Crystal & Symmetry & Case & Theory & Result \\
\hline
Ni$_{5}$Fe & P-3m1, No. 164 & +2.4% uniaxial strain along [0001], other dimensions held & PBE & mean NN distance 2.495 angstrom; shortest Fe nearest-neighbour distance 2.495 angstrom; maximum first-shell Fe–neighbour separation r$_{max}$ 2.546 angstrom \\
Cr$_{2}$YLaO$_{6}$ & P4/mmm, No. 123 & on the lattice of LaYTi2O6 & PBE & mean NN distance 2.111 angstrom; ⟨d$_{NN}$⟩ (Cr site, 6-fold coordination) 1.960 angstrom \\